In$_3$Ga$_3$NSb$_5$ [Cm, #8] by PET-OMAD-S (machine-learned potential) => VRH shear modulus G 22.99 GPa, isotropic Young's modulus in the Voigt–Reuss–Hill (VRH) scheme 60.02 GPa
Fe$_2$PtMn$_9$ [P4/mmm, #123] by MACE-MPA-0 (machine-learned potential) => VRH shear modulus G 83.17 GPa, isotropic Young's modulus in the Voigt–Reuss–Hill (VRH) scheme 204.4 GPa, elastic constant C$_{11}$ 204.0 GPa, elastic constant C$_{12}$ 59.72 GPa, elastic constant C$_{13}$ 108.2 GPa, elastic constant C$_{33}$ 170.3 GPa